Computed values

gas-phase reaction GaH2(SiMe3) → GaH + SiHMe3 by PBE0-D3(BJ) (remark: not checked against measurements) -> ΔH^‡(298 K), single step 131.4 kJ/mol, entropy of activation at 298 K and 1 bar (one step) -19 J/(mol K)
amorphous silicon nitride with 20 at.% incorporated H (SiN:H, simulated as Si₄₄N₆₂H₂₆), reaction Si-N + CH3OH → Si-OCH3 + H-N of one molecule with one Si-N bond, at one 1.76 Å bond picked as typical, with the attacked Si bonded to 4 N, and the leaving N to 1 H and 2 Si at angles of 103° and 121° to the bond, at the transition state by r2SCAN+rVV10 (remark: the glass is a bond-switching model; the attacked bond doesn't fully break) -> Bader atomic charge Q of the attacked silicon centre 3.06 e, Bader charge of the leaving nitrogen -1.91 e, net atomic charge of the molecule's O from Bader analysis -1.25 e, QTAIM charge of the transferred H atom 0.56 e
(100)-oriented Si slab with a 2×1 reconstruction and every dimer atom singly terminated by F, one impact of a neutral 50 eV Ar atom, incident along the normal, on a line that passes 1.31 Å from Si 2.5 Å below the top and 0.63 Å from Si 3.9 Å below the top, slab at 0 K, depths below the host's highest atom, negative above it by r2SCAN molecular dynamics (remark: one trajectory, not a mean) -> depth z of the projectile 26.2 fs into the simulation -0.09 Å, depth z of the projectile 30.5 fs into the simulation 0.56 Å, depth z of the projectile 48 fs into the simulation 2.67 Å, depth z of the projectile 56 fs into the simulation 2.97 Å, depth z of the projectile 221 fs into the simulation 3.96 Å, depth z of the projectile 326 fs into the simulation 2.26 Å
bond scission of adsorbed MoH(CO)₃ that gives Mo(CO)₃* and H* on molybdenum (110) by RPBE//rev-vdW-DF2 (remark: this method puts whole depositions too far uphill) -> reaction energy for separately adsorbed reactants and products -0.54 eV
gas-phase addition pathway from WOF₄ + N₂H₄ to W(NH₂NH)(OH)F₄ by PBE0-D3(BJ)//ωB97X-D3(BJ) (remark: not checked against measurements) -> ΔH of reaction at 298 K -39.2 kJ/mol
gas-phase reaction SiH₃N(CH₃)₂ + Al(CH₃)₃ → SiH₂(CH₃)(N(CH₃)₂) + AlH(CH₃)₂ by transition-state theory with Eckart tunneling on ωB97M-V//ωB97X-D3(BJ) (remark: not checked against measurements) -> log10(k∞/k_coll) at 100 °C -14.6, log10(k∞/k_coll) at 200 °C -13.0, log10(k∞/k_coll) at 300 °C -11.8, log10(k∞/k_coll) at 400 °C -11.0
layered hexagonal (held flat) GaN with Zn on 8.33% of the cation sites and Ti on 8.33% of the cation sites, stress-free, one quasi-random Ga40Zn4Ti4N48 cell by r2SCAN+rVV10 (remark: not checked against measurements) -> a-axis length 3.320 Å, cell length c 4.669 Å
Ti-site-substituted SrTiO₃ in the perovskite structure (6 Sn per 8 f.u.), one special quasirandom structure, stress-free geometry, space group P21, pseudocubic a ≤ b ≤ c, mechanically clamped single domain at 0 K by DFT (PBEsol) (remark: the same calculation in r2SCAN+rVV10 missed its lab check; omits the quantum motion that keeps real SrTiO3 non-polar) -> smallest eigenvalue of the static dielectric tensor 22.0, principal static dielectric constant ε2 (ε1 ≤ ε2 ≤ ε3) 22.9, maximum principal static relative permittivity 26.9
a-InGaZnO₄ (cooling rate 3 K/ps), Ga atom (neighbours O at 1.81, 1.85 and 1.88 Å; nearest metal Ga at 2.55 Å; 1.89 Å from the defect) with the most spin in its sphere at an O vacancy (charge +1; the missing O was bonded to 3 Ga; nearest metals Ga at 1.9 Å, Ga at 1.9 Å, Ga at 2.2 Å, Ga at 2.9 Å and Zn at 3.4 Å) by LAK on r2SCAN geometries (remark: a learned potential made the glass; this form is never the stable one in HSE06) -> Ns↑ − Ns↓ in the atom's PAW sphere 0.077 electrons, on-site p spin magnetisation within the PAW radius 0.123 electrons, d spin density integrated over the atom's PAW sphere 0.013 electrons
indium phosphide [F4̄3m, No. 216], screw-oriented perfect dislocation, Burgers vector 1/2⟨110⟩, line along ⟨110⟩, core structure: glide set, reconstructed with a double period, dipole array with cores 20 Å apart by dielectric-dependent r2SCAN hybrid on r2SCAN geometries (remark: the same calculation in HSE06 missed its lab check) -> HOMO position above bulk Ev, bulk bandgap 1.5 eV 0.14 eV, lowest unoccupied state above the bulk valence band maximum, for a bulk band gap of 1.5 eV 1.39 eV
an N dangling bond (backed by two Al and one Ga) near the interface of SiO2 on the polar faces of Al0.25Ga0.75N, 0.8 Å into the Al0.25Ga0.75N from interface 2, the N face, (000-1), of Al0.25Ga0.75N against SiO2, total charge 0, reaction: N• + H2 → N-H + H by HISS + transition-state theory with a kT/h prefactor (remark: one path at one site in one model; not checked against measurements) -> log10(k_rev/s⁻¹) with zero-point energy correction at 125 °C 4.1, log10(k_rev/s⁻¹) with zero-point energy correction at 400 °C 7.9
scandium trialuminide [Pm3̄m, No. 221], scandium-site argon (Ar_Sc) by RPBE (remark: not checked against measurements) -> formation energy relative to the most stable Ar site in the extreme Al-rich limit, where a native defect has zero formation energy 0.00 eV, formation energy relative to the most stable Ar site in the extreme Sc-rich limit, where a native defect has zero formation energy 1.25 eV, defect formation energy relative to the lowest-energy Ar site, with chemical potentials halfway between their extremes 0.00 eV
SnO2 (P42/mnm) with Cl on 1.56% of the O sites (8.6×10²⁰ cm⁻³), periodic array of neutral dopants, at the undoped r2SCAN lattice, site symmetry mm2, no spin-orbit coupling by TASK on r2SCAN geometries (remark: not checked against measurements; another form is close in energy, and other methods may prefer it) -> Fermi energy measured from the bottom of the conduction band for rigid filling of the undoped host bands with as many electrons 1.036 eV, density of states at the Fermi energy for a rigid-band model of the pristine host with equal electron density 1.5e+21 per eV per cm³
silicon carbide [P6₃mc, No. 186], 4H phase, sheared along [1̄1̄23] on (112̄2), remaining stresses zero by RPBE (remark: not checked against measurements) -> engineering shear strain at peak shear stress 31.5 %
conversion of cyclic CHCHCHCHCHCHCHCH to open-chain CHCHCHCHCHCHCHCH (both adsorbed) on Cu(111) by harmonic transition-state theory on RPBE//rev-vdW-DF2 (remark: only an estimate, as no saddle converged; the reactant is unbound in this method, so this means little) -> log10 of the forward rate constant in s⁻¹ at 200 °C -8.1, log10 of the forward rate constant in s⁻¹ at 300 °C -4.4, log10 of the forward rate constant in s⁻¹ at 400 °C -1.7
the gas-phase ligand exchange TiCpCl3 + Al(CH3)3 → Ti(CH3)CpCl2 + Al(CH3)2Cl by ωB97X-D3(BJ) -> ΔSTS (298 K, 1 bar, singlet, step 1 of 2, vs. separated reactants) -215.1 J/(mol K), ZPE(TS) − ΣZPE(separated reactants) for step 1 of 2 on the singlet path 8.4 kJ/mol
gas-phase reaction Ir(EtCp)(chd) → Ir(chd) + EtCp, chd: 1,3-cyclohexadiene by a collision-limit estimate on CCSD(T)//PBE0-D3(BJ) (remark: not checked against measurements) -> log10 of the upper-bound first-order rate constant (s⁻¹) in the high-pressure limit at 200 °C -36.9, log10 of the upper-bound first-order rate constant (s⁻¹) in the high-pressure limit at 300 °C -26.8, log10 of the upper-bound first-order rate constant (s⁻¹) in the high-pressure limit at 400 °C -19.6
NbNiTe5 [Cmcm], r2SCAN structure, axes a < b < c by DFT (PBEsol) (remark: without dispersion, so weakly bound layers or chains may lie too far apart) -> ρ₀λ product along a (constant mean free path approximation) 21.5 ×10⁻¹⁶ Ω m², (ρ₀λ)_b, constant mean free path 160 ×10⁻¹⁶ Ω m², product of bulk resistivity and electron mean free path for current along c, with constant mean free path 30.8 ×10⁻¹⁶ Ω m², ρ·λ (constant-MFP model, with ρ taken as 3/Tr σ) 35.2 ×10⁻¹⁶ Ω m²
rhombohedral germanium telluride, silicon interstitial defect (Siᵢ) by r2SCAN+rVV10 (remark: this charge state isn't settled) -> dNN(Si–Ge) at q = +4 2.32 Å, dNN(Si–Te) at q = +1 2.48 Å, dNN(Si–Te) at q = -1 2.44 Å, dNN(Si–Te) at q = -2 2.44 Å
Mo(NH₃)Cl₃*-to-Mo(HCl)(NH₂)Cl₂* conversion on Mo/N-terminated beta-Mo₂N(001) by rev-vdW-DF2 (remark: this method missed its lab check; the surface itself rearranges; the barrier may be far too high, as the path may not begin at the reactant's lowest pose; only an estimate, as no saddle converged) -> forward barrier Ea,fwd, referenced to the adsorbed reactant 1.67 eV
clean W(110) surface, C atom (in C3H9Si; bonded to 3 H and Si) of the adsorbed product of the step SiMe3(NMe2) → SiMe3* + NMe2*, surface concentration Γ = 0.88 nm⁻² by RPBE ΔSCF on r2SCAN+rVV10 geometries (remark: not checked against measurements; the product may have lower forms) -> shift in carbon 1s binding energy, after adding the work function of the surface without adsorbate, from that of C bonded to 3 H and one Si in N,N-dimethyltrimethylsilylamine vapour -1.09 eV
splitting of chemisorbed AlH(CH₃)₂I into adsorbed Al(CH₃)₂I and a hydrogen adatom on Al-terminated Al₃Ta(110) by harmonic transition-state theory on rev-vdW-DF2 (remark: this method missed its lab check on barriers; the saddle is mainly another motion than the bond's breaking) -> log10 of the forward rate constant in s⁻¹ at 200 °C 5.9, log10 of the forward rate constant in s⁻¹ at 300 °C 6.7, log10 of the forward rate constant in s⁻¹ at 400 °C 7.3, log10 of the site-normalized backward rate constant in s⁻¹ at unit coverages, 300 °C 7.4
Ti(HBr)NBr₃ on N/Ti-terminated TiN(100) by rev-vdW-DF2 (remark: this method missed its lab check) -> formation energy ΔEf with respect to solid titanium and gaseous HBr, NH₃ and H₂ -6.99 eV
reaction Ru(EtCp)(dmpd)* → Ru(CH3C(CH)CHC(CH2)CH3)(EtCp)* + H* on Ru(0001) precovered with 1.3 dmpd per nm², 1.59 nm² cell, dmpd: 2,4-dimethylpentadienyl by RPBE//rev-vdW-DF2 (remark: it binds differently on the clean surface) -> transition-state energy relative to that on the clean surface, both referenced to the gas phase 1.01 eV
SiCl₂F adsorbed on the silicon-terminated (021) face of the C49 polymorph of TiSi₂ (a axis shortest, b axis longest) by optB88-vdW//rev-vdW-DF2 (remark: the same calculation in rev-vdW-DF2 missed its lab check) -> formation energy (gas-phase reference states: HF, SiH₄, HCl, H₂) -3.77 eV
a-In-Ga-O (In:Ga = 1:1) containing an H_i defect, charge +1, hydroxyl O bonded to Ga at 2.10 Å and In at 2.19 and 2.28 Å, next O at 2.02 Å from H by DFT (r2SCAN) (remark: a learned potential made the glass; this method's wavenumbers just missed their lab check) -> harmonic O–H stretch wavenumber 3560 1/cm, R_O-H 0.975 Å, Bader charge on H 0.60 e
amorphous HfO₂ with 6.7 OH per 100 Å² of surface, reaction AsH3 → AsH2* + H*, 1.19 nm² supercell, gas pressure 10 Pa by transition-state theory on optB88-vdW//r2SCAN+rVV10 (remark: r2SCAN+rVV10 missed its lab check on sticking probabilities; one patch of a glass that a learned potential made; with estimated vibrations) -> log10[k(250 °C)/s⁻¹] for the adsorbed precursor state reacting -6.5
InAs (space group F-43m) doped with 5.6×10²⁰ cm⁻³ Be occupying 3.12% of the In sublattice, periodically repeated neutral impurity, at the pure host's r2SCAN+rVV10 lattice constants, SOC not included by LAK on r2SCAN geometries (remark: the same calculation in HSE06 missed its lab check) -> shift of the absorption edge to higher energy 0.362 eV, hole conductivity effective mass 0.503 m₀, unscreened Drude plasma energy 1.23 eV
isolated neutral Al–Te atom pair, lowest electronic state found, relative to the separated-atom limit by scalar-relativistic CCSD(T) (remark: not checked against measurements; less sure, as one determinant describes the pair poorly) -> interatomic potential energy U(r) at r = 0.5 Å 1279.4 eV
W2C [P-31m], W migration by the vacancy mechanism, self-diffusion by DFT (r2SCAN) -> ground-state relaxation volume -4.0 Å³, transition-state relaxation volume -3.3 Å³
rutile cell of 8 TiO₂ formula units with substitution of 1 Ta for Ti and 1 N for O, lowest in energy of the arrangements tried, relaxed to σij = 0, Cm space group, indexed on the ideal rutile cell with a ≤ b by PBEsol on r2SCAN+rVV10 geometries (remark: not checked against measurements) -> average oxygen Born charge along a -3.08 e, average Born effective charge of O along the b axis -3.08 e, average Born effective charge of O along the c axis -3.67 e, average nitrogen Born charge along a -3.73 e, average Born effective charge of N along the b axis -3.73 e, average Born effective charge of N along the c axis -4.13 e
amorphous mixed oxide of indium, gallium and zinc in the atomic proportions 3:2:1, O atom (bonded to 2 In and 1 Ga; 3.01 Å from the defect) at an O vacancy (charge +2; the missing O was bonded to 2 In, 1 Ga and 1 Zn; nearest metals Zn at 2.5 Å, In at 2.8 Å, Ga at 2.8 Å, In at 3.3 Å and In at 3.5 Å) by HSE06 on r2SCAN geometries (remark: such values missed their lab check; a learned potential made the glass; includes a lasting rearrangement of the glass) -> ¹⁷O quadrupole coupling constant (C_Q) 5.48 MHz